Calculated properties

Formula; Space group; Theory; Remark; BaSrTi2O6–BaSrHf2O6 mixing energy (P4/mmm endmembers as reference) [meV/atom]
ordered Ba0.5Sr0.5Hf0.5Ti0.5O3; Pmmm, orthorhombic; MACE-MPA-0+D3(BJ) (machine-learned potential); doubtful: the cell and its end members may not have kept one structure; 11.62